Simulation summary

Within r²SCAN, the Rh-Pt-In compound Rh$_{3}$PtIn$_{4}$ (space group No. 139) is found to have an absorptive part of the interband relative permittivity at 0.5 eV of 38, an absorptive part of the interband relative permittivity at 0.75 eV of 17, an absorptive part of the interband relative permittivity at 1 eV of 14, an absorptive part of the interband relative permittivity at 1.25 eV of 13, an absorptive part of the interband relative permittivity at 1.5 eV of 12 and an absorptive part of the interband relative permittivity at 2 eV of 12.